{"compound": "CdSiP2 chalcopyrite(110)", "method": "r²SCAN", "ionization potential (IP) [eV]": 5.73}
{"compound": "BaIn2Sb4(001)", "space_group": "Pnma, orthorhombic", "method": "r²SCAN", "ionization potential (IP) [eV]": 3.37}
{"compound": "CaCdO2(10-14)", "space_group": "R-3m, rhombohedral", "method": "r²SCAN", "ionization potential (IP) [eV]": 4.64}
{"compound": "InGaS3", "space_group": "Cmc21", "system": "(010) surface", "method": "r2SCAN+rVV10", "ionization potential (IP) [eV]": 7.06}
{"compound": "MgZnTeSe", "space_group": "P3m1", "system": "(11-20) surface", "method": "r²SCAN", "ionization potential (IP) [eV]": 5.72}
{"compound": "K2RuCl6(11-1)", "space_group": "C2/m, monoclinic", "method": "r²SCAN", "ionization potential (IP) [eV]": 6.00}
{"compound": "MgHgCd2S4(102)", "space_group": "I-42m, tetragonal", "method": "r2SCAN+rVV10", "ionization potential (IP) [eV]": 6.27}
{"compound": "Sr3Hf2O7", "space_group": "Cmcm", "system": "(100) surface", "method": "r²SCAN", "ionization potential (IP) [eV]": 4.35}